Simulation summary

[r²SCAN] amorphous InGaZnO4, Zn atom (bonded to 4 O; 3.07 Å from the defect) at an O vacancy (charge 0; the missing O was bonded to 1 In, 1 Ga and 1 Zn; nearest metals In at 1.6 Å, Ga at 1.6 Å, Zn at 2.7 Å, Zn at 3.1 Å and Ga at 3.4 Å) (remark: such values missed their lab check; a learned potential made the glass): C_Q (e²qQ/h) of ⁶⁷Zn = -25.5 MHz, asymmetry parameter of the nuclear quadrupole interaction = 0.58